DFT results

| crystal | space group | system | method | result |
|---|---|---|---|---|
| Ba2FeTeO6 | Fm-3m | - | PET-OMat-S (machine-learned potential) | polycrystalline longitudinal elastic wave velocity vl 4.901 km s⁻¹; shear sound speed (polycrystalline) 2.269 km s⁻¹; Debye temperature from elastic wave velocities 313.9 K |
| AuCuSn2 | P3m1 | -3.6% biaxial strain in the (0001) plane | CHGNet 0.3.0 (machine-learned potential) | volume 21.1 A^3/atom |
| rock-salt carborundum | Fm-3m | under biaxial strain of +3% in the (001) plane, other dimensions fixed | PBE | DOS within ~0.2 eV of EF 0.183 states/eV per atom; average Fermi velocity 5.246 10⁵ m/s; strain energy Es 24.01 meV atom⁻¹; half-trace of the in-plane stress tensor (compression negative) 14.11 GPa |
| AlNbO4 | P2/c | - | PBEsol | calculated smallest direct gap 3.421 eV |
| LiCuI2 | Pmn21 | - | PBE | hole conductivity effective mass (directional harmonic mean) 0.697 m₀ |
| Ba2SnTiO6 | P4/mmm | (001) in-plane biaxial strain of +1.5% | PET-OMat-S (machine-learned potential) | strain energy Es 5.301 meV atom⁻¹; half-trace of the in-plane stress tensor (compression negative) 3.984 GPa |
| Ti2NbCAs2 | P3m1 | - | SevenNet-l3i5 (machine-learned potential) | elastic tensor component C44 79.79 GPa; VRH Poisson's ratio 0.329; polycrystalline longitudinal elastic wave velocity vl 5.830 km s⁻¹; shear sound speed (polycrystalline) 2.944 km s⁻¹; Debye temperature from elastic wave velocities 397.9 K |
| InGa2PAs2 | Imm2 | - | r2SCAN | hole conductivity effective mass (directional harmonic mean) 0.146 m₀; modulus of rigidity (Hill average) 42.70 GPa; Hill-averaged Young's modulus 106.8 GPa; VRH Poisson's ratio 0.251; HV (empirical estimate) 6.448 GPa |